DFT results

SrIn2O4 (P21/m) / r2SCAN / enthalpy of formation: -2.19 eV per atom
europium molybdenum cobalt phosphide EuMoCoP2 (I-4m2), using the EuFeCoP2 cell parameters / PBEsol / density of states within about 0.2 eV of the Fermi energy: 1.156 states/eV per atom / spin polarisation near the Fermi level: 17.96 % / maximum local spin moment: 6.628 μB
Ti6Si2C (P4/mmm) / PBEsol / bulk modulus B: 153 GPa
K2FeGeTe4 (I-42m), -0.5% [001] uniaxial strain / WC / maximum local spin moment: 3.142 μB